First-principles data

MgPtSc₂O₆ [R3̄], temperature: 600 K
functional: r²SCAN
median free path (heat carriers): 20 nm
median speed (heat carriers): 3.4 km/s
median lifetime (heat carriers): 5.6 ps

Sc₃InS₆ [R3]
functional: r²SCAN
remark: signs depend on the cell's orientation
electrons' part of the Pockels coefficient (r33): 0.63 pm/V
electrons' part of the Pockels coefficient (r51): 0.12 pm/V
electrons' part of the Pockels coefficient (r22): -0.63 pm/V
electrons' part of the Pockels coefficient (r11): -0.05 pm/V
electrons' part of the Pockels coefficient (r41): 0.00 pm/V
electrons' part of the Pockels coefficient (r13): 0.12 pm/V

SrPbGeO4 [P212121], at 300 K
functional: r²SCAN
median free path (heat carriers): 36 nm
median speed (heat carriers): 2.0 km/s
median lifetime (heat carriers): 16 ps

CdIn₄As₄Se [R3m]
functional: HSE06 + spin-orbit coupling
undoped conductivity over relaxation time (a, 300 K): 0.0011 ×10¹⁸ per Ω m s
undoped conductivity over relaxation time (a, 600 K): 0.085 ×10¹⁸ per Ω m s
undoped conductivity over relaxation time (a, 900 K): 0.43 ×10¹⁸ per Ω m s
undoped conductivity over relaxation time (c, 300 K): 0.00081 ×10¹⁸ per Ω m s
undoped conductivity over relaxation time (c, 600 K): 0.066 ×10¹⁸ per Ω m s
undoped conductivity over relaxation time (c, 900 K): 0.35 ×10¹⁸ per Ω m s

Ba₃Ga₂Sb₄ [C2/m], electrons
functional: r2SCAN + spin-orbit coupling
remark: The undoped crystal's own electrons and holes change the coefficient by 10 μV/K or more up to 10²⁰ per cm³ at 300 K, up to 10²⁰ at 600 K and up to 10²¹ at 900 K, and the second set's often at heavier doping and lower temperature too. Those values, of which some even have their sign reversed, hang on the overlap, and on giving electrons and holes the same relaxation time. r2SCAN can close a real gap. HSE06 gives these bands no gap
Seebeck coefficient at 900 K (doping 1e+18 per cm³): 2 μV/K
Seebeck coefficient at 900 K (doping 1e+19 per cm³): 1 μV/K
Seebeck coefficient at 900 K (doping 1e+20 per cm³): -4 μV/K
Seebeck coefficient at 900 K (doping 1e+21 per cm³): -25 μV/K

LaAuSb [P6₃/mmc]
functional: r2SCAN+rVV10
highest mode slope: 2.6 cm-1/GPa
highest mode Gruneisen parameter: 1.40
least Gruneisen parameter of modes from 50 cm-1: 0.7
bulk modulus: 72 GPa

4Hb-tantalum(IV) sulfide
functional: r2SCAN+rVV10
net moment: 0.00 μB/atom

tetradymite-type Sb2Te2Se [R-3m], at 300 K
functional: r2SCAN+rVV10
lattice thermal conductivity: 1.9 W/(m K)
isotopically pure lattice thermal conductivity: 1.9 W/(m K)
lattice thermal conductivity in 100 nm grains: 1.4 W/(m K)
lattice thermal diffusivity: 1.4 mm²/s
isochoric heat capacity: 1.31 MJ/(m³ K)
heat capacity weighted anharmonic linewidth percent of frequency: 3.5